First-principles data

- Mg3Zn5S7Se [P3m1]: PBEsol elastic stiffness coefficient c13 43.05 GPa, elastic stiffness coefficient c33 120.7 GPa, elastic stiffness coefficient c44 20.10 GPa, ν_VRH 0.334, polycrystalline P-wave velocity 5.377 km/s, speed of sound (shear waves, polycrystal) 2.687 km/s
- GaSnIO6 [P312, trigonal]: PBEsol elastic stiffness coefficient c13 58.95 GPa, elastic stiffness coefficient c33 104.8 GPa, elastic stiffness coefficient c44 38.55 GPa, ν_VRH 0.313, polycrystalline P-wave velocity 5.253 km/s, speed of sound (shear waves, polycrystal) 2.741 km/s
- SrMgAg2 [R-3m]: PBEsol elastic stiffness coefficient c13 20.00 GPa, elastic stiffness coefficient c33 44.39 GPa, elastic stiffness coefficient c44 16.25 GPa, intraband plasma frequency ω_p (isotropic average) 5.780 eV, intraband plasma frequency ω_p (E ∥ ab) 6.470 eV, c-axis Drude plasma frequency 4.061 eV
- ZrPd2Au [I4/mmm, tetragonal]: HSE06 elastic stiffness coefficient c13 135.8 GPa, elastic stiffness coefficient c33 260.5 GPa, elastic stiffness coefficient c44 88.16 GPa, ν_VRH 0.320, polycrystalline P-wave velocity 4.676 km/s, speed of sound (shear waves, polycrystal) 2.407 km/s
- CsScSeTe [R3m, rhombohedral]: PBEsol elastic stiffness coefficient c13 21.20 GPa, elastic stiffness coefficient c33 80.12 GPa, elastic stiffness coefficient c44 19.94 GPa, ν_VRH 0.264, polycrystalline P-wave velocity 3.530 km/s, speed of sound (shear waves, polycrystal) 2.000 km/s
- Zn4Sb2IBr [I-4]: PBEsol elastic stiffness coefficient c13 26.68 GPa, elastic stiffness coefficient c33 51.30 GPa, elastic stiffness coefficient c44 16.77 GPa, ν_VRH 0.325, polycrystalline P-wave velocity 3.182 km/s, speed of sound (shear waves, polycrystal) 1.621 km/s
- InGa2Al3P6 [P3m1]: HSE06 elastic stiffness coefficient c13 40.97 GPa, elastic stiffness coefficient c33 181.8 GPa, elastic stiffness coefficient c44 39.54 GPa, ν_VRH 0.262, empirically estimated Vickers hardness 7.286 GPa, polycrystalline P-wave velocity 6.644 km/s
- PbCdSe2 [P3m1]: rVV10 elastic stiffness coefficient c13 19.95 GPa, elastic stiffness coefficient c33 71.26 GPa, elastic stiffness coefficient c44 4.24 GPa, ν_VRH 0.392, polycrystalline P-wave velocity 2.608 km/s, speed of sound (shear waves, polycrystal) 1.100 km/s
- Ca2Ga4SO7 [R3m, rhombohedral]: PBEsol elastic stiffness coefficient c13 52.09 GPa, elastic stiffness coefficient c33 251.0 GPa, elastic stiffness coefficient c44 22.68 GPa, ν_VRH 0.386, polycrystalline P-wave velocity 5.832 km/s, speed of sound (shear waves, polycrystal) 2.516 km/s
- Ag2ZnCl4 [I-42m]: HISS+SOC elastic stiffness coefficient c13 13.15 GPa, elastic stiffness coefficient c33 17.30 GPa, elastic stiffness coefficient c44 5.51 GPa, ν_VRH 0.384, polycrystalline P-wave velocity 2.301 km/s, speed of sound (shear waves, polycrystal) 0.999 km/s
- CaNiSi2 [R-3m, rhombohedral]: HSE06 elastic stiffness coefficient c13 39.08 GPa, elastic stiffness coefficient c33 113.9 GPa, elastic stiffness coefficient c44 48.52 GPa, ν_VRH 0.257, polycrystalline P-wave velocity 6.561 km/s, speed of sound (shear waves, polycrystal) 3.752 km/s
- Ag2CdI4 [P-42m]: optB88-vdW elastic stiffness coefficient c13 17.94 GPa, elastic stiffness coefficient c33 29.63 GPa, elastic stiffness coefficient c44 6.45 GPa, ν_VRH 0.375, polycrystalline P-wave velocity 2.222 km/s, speed of sound (shear waves, polycrystal) 0.994 km/s